| compound | case | functional | remark | stretching force constant between H and In (the 2 nearest In among the neighbors of H and of its starting site) [eV/Å²] | stretching force constant between H and In (the 3rd to 4th nearest In among the neighbors of H and of its starting site) [eV/Å²] |
|---|---|---|---|---|---|
| zinc blende InAs | H-on-As substitution, neutral, H relaxed off the site, like an interstitial beside a vacancy | PBEsol | from a small supercell, whose images affect the defect strongly; the host's gap nearly or wholly closes in this functional; rough, as a distortion around the defect is nearly unstable | 1.1 | 0.0 |